formula & functional & remark & result \\
\hline
a-Hf-Al-O-N (cation ratio Hf:Al = 90:10, N/(N+O) = 0.07) & r2SCAN with HSE06's shift & a learned potential made the glass & calculated optical gap E$_{opt}$ from Tauc extrapolation 4.62 eV; RI at 633 nm 2.123 \\
a-La$_{0.47}$Ta$_{0.33}$Hf$_{0.14}$Al$_{0.06}$O$_{x}$ & r2SCAN with HSE06's shift & a learned potential made the glass & calculated optical gap E$_{opt}$ from Tauc extrapolation 5.22 eV; RI at 633 nm 2.048 \\
amorphous Sb39As23Se38 & r2SCAN with HSE06's shift & a learned potential made the glass; this method failed a lab check: Tauc gap, between like materials & calculated optical gap E$_{opt}$ from Tauc extrapolation 0.813 eV \\
a-In$_{0.71}$W$_{0.16}$Zn$_{0.13}$O$_{x}$ & r2SCAN with HSE06's shift & a learned potential made the glass & calculated optical gap E$_{opt}$ from Tauc extrapolation 3.04 eV; RI at 633 nm 2.120 \\
amorphous Al70Zr24Si6 oxynitride with 50% N & r2SCAN with HSE06's shift & a learned potential made the glass & calculated optical gap E$_{opt}$ from Tauc extrapolation 3.89 eV; RI at 633 nm 2.109 \\
a-TiGeTaO$_{x}$ (Ti:Ge:Ta = 76:15:9) & r2SCAN with HSE06's shift & a learned potential made the glass & calculated optical gap E$_{opt}$ from Tauc extrapolation 4.12 eV; RI at 633 nm 2.307 \\
a-In–Sb–Te (19 at.% In, 33 at.% Sb and 48 at.% Te) & r2SCAN with HSE06's shift & a learned potential made the glass; this method failed a lab check: Tauc gap, between like materials & calculated optical gap E$_{opt}$ from Tauc extrapolation 0.510 eV \\
a-ZrBaO$_{x}$ (Zr:Ba = 89:11) & r2SCAN with HSE06's shift & a learned potential made the glass & calculated optical gap E$_{opt}$ from Tauc extrapolation 5.15 eV; RI at 633 nm 2.112 \\
a-Ta$_{0.54}$Hf$_{0.28}$Si$_{0.18}$O$_{x}$ & r2SCAN with HSE06's shift & a learned potential made the glass & calculated optical gap E$_{opt}$ from Tauc extrapolation 4.91 eV; RI at 633 nm 1.974 \\
a-Ta$_{0.57}$Ti$_{0.43}$O$_{x}$ & r2SCAN with HSE06's shift & a learned potential made the glass & calculated optical gap E$_{opt}$ from Tauc extrapolation 4.26 eV; RI at 633 nm 2.223 \\
a-SiKO$_{x}$ (Si:K = 78:22) & r2SCAN with HSE06's shift & a learned potential made the glass & calculated optical gap E$_{opt}$ from Tauc extrapolation 6.57 eV; RI at 633 nm 1.470 \\
a-Hf$_{0.54}$Ba$_{0.46}$O$_{x}$ & r2SCAN with HSE06's shift & a learned potential made the glass & calculated optical gap E$_{opt}$ from Tauc extrapolation 5.24 eV; RI at 633 nm 1.908 \\
a-Si$_{0.5}$Al$_{0.32}$Zr$_{0.18}$O$_{x}$ & r2SCAN with HSE06's shift & a learned potential made the glass & calculated optical gap E$_{opt}$ from Tauc extrapolation 5.74 eV; RI at 633 nm 1.664 \\
amorphous Ge22S78 & r2SCAN with HSE06's shift & a learned potential made the glass; this method failed a lab check: Tauc gap, between like materials & calculated optical gap E$_{opt}$ from Tauc extrapolation 2.55 eV \\
a-Ta$_{0.68}$Zr$_{0.22}$Sc$_{0.1}$O$_{x}$ & r2SCAN with HSE06's shift & a learned potential made the glass & calculated optical gap E$_{opt}$ from Tauc extrapolation 4.73 eV; RI at 633 nm 2.134 \\